First-principles data

DFT (PBEsol) run on SiO2 (Im-3m), Vac_O (q = 0) (site 1 of 2), 24-atom cell, Si-rich finished: formation energy = 1.71 eV
r2SCAN+rVV10 run on Pb6SnSSe6 (Cm), Vac_Se (q = 0) (site 2 of 6), 42-atom cell, from the pure elements (remark: doubtful: it includes the strain energy of another functional's geometry) finished: formation energy = 2.68 eV
AM05 run on WCr4Al (F-43m), Vac_W (q = 0), 24-atom cell, from the pure elements (remark: doubtful: it includes the strain energy of another functional's geometry) finished: formation energy = 5.07 eV
r2SCAN+rVV10 run on MgY2Ni (P4/mmm), Mg_i (q = 0), 32-atom cell, from the pure elements finished: formation energy = 1.10 eV
r2SCAN meta-GGA run on Ca2NbPt3Ge4 (P-4m2), neutral Pt-on-Ge antisite (site 2 of 3), 30-atom cell, from the pure elements finished: formation energy = 0.48 eV
r2SCAN meta-GGA run on CaCo2As2 (I4/mmm), Vac_Co (q = 0), 25-atom cell, from the pure elements finished: formation energy = 0.24 eV
DFT (PBEsol) run on Ni2Cu5Al (Pbam), Al_Ni (q = 0), 32-atom cell, from the pure elements finished: formation energy = 0.14 eV
r2SCAN meta-GGA run on Cs2NaAlF6 (Fm-3m), Vac_Al (q = 0), 40-atom cell, from the pure elements finished: formation energy = 18.89 eV
PET-OMat-S (machine-learned potential) run on YCd2SbO6 (R3), neutral Sb vacancy, 40-atom cell, from the pure elements finished: formation energy = 13.02 eV
r2SCAN meta-GGA run on Ca2RhNi3Sb4 (P-4m2), Vac_Sb (q = 0) (site 3 of 3), 30-atom cell, from the pure elements finished: formation energy = 3.24 eV
r2SCAN meta-GGA run on AlSnS2 (R-3m), Al_Sn (q = 0), 28-atom cell, from the pure elements finished: formation energy = 0.12 eV
r2SCAN+D3(BJ) run on ScIn3GaN5 (R3m), Vac_N (q = 0) (next to 1 Ga and 3 In), 30-atom cell, from the pure elements (remark: doubtful: it includes the strain energy of another functional's geometry) finished: formation energy = 2.19 eV
HSE06 hybrid DFT run on NbAuAl2 (P4/mmm), Vac_Al (q = 0), 32-atom cell, from the pure elements (remark: doubtful: it includes the strain energy of another functional's geometry) finished: formation energy = 2.47 eV
HSE06 hybrid DFT run on Zr2WMo3 (R-3m), W_Mo (q = 0), 24-atom cell, from the pure elements (remark: doubtful: it includes the strain energy of another functional's geometry) finished: formation energy = -0.02 eV
DFT (PBEsol) run on RaPtBiO6 (P312), Vac_O (q = 0), 27-atom cell, from the pure elements (remark: doubtful: the cell isn't fully relaxed) finished: formation energy = 1.18 eV
DFT (PBEsol) run on Zr2CS MAX phase, Vac_S (q = 0), 32-atom cell, from the pure elements finished: formation energy = 4.34 eV
PET-OMat-S (machine-learned potential) run on InGa2B2As5 (Cm), Vac_As (q = 0) (site 1 of 5), 30-atom cell, from the pure elements finished: formation energy = 0.14 eV
AM05 run on Rb2AgBr3Cl (Amm2), Vac_Cl (q = 0), 28-atom cell, from the pure elements finished: formation energy = 1.11 eV
r2SCAN+SOC run on Pd4AuAl (C2/m), neutral H interstitial, 36-atom cell, from the pure elements (remark: doubtful: it includes the strain energy of another functional's geometry) finished: formation energy = 0.25 eV
PET-OMAD-S (machine-learned potential) run on Rh3Zn2Al (Cmmm), Vac_Al (q = 0), 36-atom cell, from the pure elements finished: formation energy = 4.57 eV
DFT (PBEsol) run on Zr4AlGe7 (C2), Vac_Ge (q = 0) (site 3 of 5), 48-atom cell, from the pure elements (remark: doubtful: it relaxed to a cell whose proportions differ from the given one's by over 8%) finished: formation energy = 1.71 eV
r2SCAN meta-GGA run on MgHf4S8 (C2/m), Vac_S (q = 0) (site 1 of 3), 26-atom cell, from the pure elements finished: formation energy = 4.47 eV
r2SCAN meta-GGA run on Ti2FeIr2PdAl2 (P-4m2), Ti_Ir (q = 0) (14-fold site), 32-atom cell, from the pure elements (remark: doubtful) finished: formation energy = 1.88 eV
DFT (PBEsol) run on W4STe7 (P3m1), Vac_Te (q = 0) (site 3 of 7), 36-atom cell, from the pure elements (remark: doubtful: it includes the strain energy of another functional's geometry) finished: formation energy = 2.51 eV